Computed values

| compound | space group | functional | remark | result |
|---|---|---|---|---|
| PtPb4 | P4/nbm | r2SCAN | - | elastic constant (C11) 86.3 GPa; elastic constant (C12) 41.8 GPa; elastic constant (C13) 41.2 GPa; elastic constant (C33) 63.1 GPa; elastic constant (C44) 10.4 GPa; elastic constant (C66) 17.5 GPa |
| NbWRhIr | I-4m2 | r2SCAN | - | elastic constant (C11) 392 GPa; elastic constant (C12) 283 GPa; elastic constant (C13) 201 GPa; elastic constant (C33) 505 GPa; elastic constant (C44) 166 GPa; elastic constant (C66) 213 GPa |
| Pd4Pt4Al | I4/mmm | r2SCAN | - | elastic constant (C11) 316 GPa; elastic constant (C12) 147 GPa; elastic constant (C13) 204 GPa; elastic constant (C33) 278 GPa; elastic constant (C44) 95.4 GPa; elastic constant (C66) 44.6 GPa |
| Ca5MnO6 | C2/m | r2SCAN+U | - | elastic constant (C11) 228 GPa; elastic constant (C12) 70.9 GPa; elastic constant (C13) 69.5 GPa; elastic constant (C22) 226 GPa; elastic constant (C23) 69.7 GPa; elastic constant (C33) 228 GPa |
| Pt2CrS6 | C2/m | r2SCAN+rVV10 | - | elastic constant (C44) 38.1 GPa; elastic constant (C55) 9.8 GPa; elastic constant (C66) 4.6 GPa; elastic constant (C15) -1.8 GPa; elastic constant (C25) 12.7 GPa; elastic constant (C35) 9.7 GPa |
| SrZnIn | C2/m | r2SCAN | - | elastic constant (C11) 68.3 GPa; elastic constant (C12) 21.8 GPa; elastic constant (C13) 21.8 GPa; elastic constant (C22) 86.8 GPa; elastic constant (C23) 26.1 GPa; elastic constant (C33) 76.9 GPa |
| La6InBi | P4/mmm | r2SCAN | - | elastic constant (C11) 59.1 GPa; elastic constant (C12) 30.9 GPa; elastic constant (C13) 30.6 GPa; elastic constant (C33) 62.0 GPa; elastic constant (C44) 29.1 GPa; elastic constant (C66) 26.5 GPa |
| SrGa2S4 | Cccm | r2SCAN | - | elastic constant (C11) 120 GPa; elastic constant (C12) 19.6 GPa; elastic constant (C13) 19.3 GPa; elastic constant (C22) 61.5 GPa; elastic constant (C23) 20.6 GPa; elastic constant (C33) 64.3 GPa |
| La3Mg3Zn8 | Immm | r2SCAN | - | elastic constant (C11) 124 GPa; elastic constant (C12) 50.8 GPa; elastic constant (C13) 19.8 GPa; elastic constant (C22) 84.6 GPa; elastic constant (C23) 42.4 GPa; elastic constant (C33) 109 GPa |
| Sc4AsTe4 | C2/m | r2SCAN+rVV10 | - | elastic constant (C44) 35.1 GPa; elastic constant (C55) 38.0 GPa; elastic constant (C66) 47.1 GPa; elastic constant (C15) 0.1 GPa; elastic constant (C25) -5.9 GPa; elastic constant (C35) 15.1 GPa |
| LaYSi2 | Amm2 | r2SCAN | - | elastic constant (C44) 48.2 GPa; elastic constant (C55) 41.5 GPa; elastic constant (C66) 84.2 GPa |
| MgAuF5 | P-1 | r2SCAN | - | elastic constant (C45) -23.8 GPa; elastic constant (C46) -1.6 GPa; elastic constant (C56) 6.0 GPa |
| Ca2Fe2O5 | Pnma | r2SCAN+U | - | elastic constant (C44) 68.6 GPa; elastic constant (C55) 53.3 GPa; elastic constant (C66) 65.6 GPa |
| SrZn4 | I4/mmm | r2SCAN | - | elastic constant (C11) 98.2 GPa; elastic constant (C12) 18.1 GPa; elastic constant (C13) 48.1 GPa; elastic constant (C33) 74.9 GPa; elastic constant (C44) 30.1 GPa; elastic constant (C66) 17.3 GPa |
| In8Se | I4/mmm | r2SCAN | elastically unstable | elastic constant (C11) 26.7 GPa; elastic constant (C12) 46.0 GPa; elastic constant (C13) 30.7 GPa; elastic constant (C33) 53.0 GPa; elastic constant (C44) 1.6 GPa; elastic constant (C66) 11.0 GPa |
| Na3Sb3O6(AsO4)2 | P21/c | r2SCAN | - | elastic constant (C44) 74.0 GPa; elastic constant (C55) 51.6 GPa; elastic constant (C66) 37.5 GPa; elastic constant (C15) 6.1 GPa; elastic constant (C25) -15.8 GPa; elastic constant (C35) -28.5 GPa |